First-principles data

formula  space group  case  functional  remark  result
NH2/NH-terminated β-Si3N4(0001) with 6.0 NH2 nm⁻² and 6.0 NH nm⁻²  -  surface N atom (bonded to 2 Si, and to Hf of the adsorbate; 1.5 Å below the adsorbate-free surface's top heavy atom) beside the adsorbed product of the step N-HfCl3* + NH3 → N-HfCl2(NH2)* + HCl (earlier: HfCl4 binds at N-H and loses Cl as HCl), coverage 0.67 per nm²  r²SCAN+rVV10  the product may have lower forms  bond length d(N-Si) 1.70 Å; substrate–adsorbate bond distance d(N–Hf) 2.11 Å
diamond cubic Si  #227  complex of substitutional Ge and N in an interstitial position (Ge_Si–N_i), charge +1, Cs symmetry  PBEsol at r²SCAN's lattice  -  length of the shortest N–Si bond at the defect center in a supercell of 64 lattice sites with single-k-point sampling 1.713 Å